Simulation summary

| Crystal | Symmetry | Method | Result |
|---|---|---|---|
| Ag2ZnSnCl6 | R3 | r2SCAN | V/N 24.2 Å^3/atom |
| Fr2NaTbI6 | Fm-3m | r2SCAN+rVV10 shifted to the HSE06 gap | photon energy hν at the 10 per micron onset of direct absorption 4.53 eV; optical absorption coefficient for vertical transitions at a wavelength of 589 nm 0.00 per μm; maximum theoretical PV efficiency for a 0.5-micrometer-thick absorber (direct absorption only) 0.0 % |